Calculated properties

α-cristobalite SiO2(101) with 4.9 single silanols per nm², O atom (in H3O3Si; bonded to 2 O) of the adsorbed product of the step O-SiH3* + O3 → O-SiH2(OOOH)* (earlier: SiH3(NiPr2) binds at O-H and loses NiPr2 as HNiPr2), coverage 0.61 per nm² | r²SCAN ΔSCF on r²SCAN+rVV10 geometries (remark: its lab check passed, but had no case like this; the product may have lower forms; less sure, as electrons probably drifted into a level that the hole pulls down) | O 1s BE (vs. E$_{vac}$ of the adsorbate-free surface, one-point calibration to experiment) 541.06 eV | O 1s binding energy shift relative to the substrate peak 3.08 eV | screening component of the substrate-referenced oxygen 1s binding-energy shift -0.13 eV
low-density amorphous InGaZnO$_4$ (5.53 g/cm³), O atom (bonded to 1 Ga and 3 Zn at 1.92 to 2.00 Å), no defects, quench #8 | r²SCAN (remark: such values missed their lab check; a learned potential made the glass) | nuclear quadrupole coupling constant C_Q of ¹⁷O -1.44 MHz | asymmetry parameter η of the electric field gradient tensor 0.46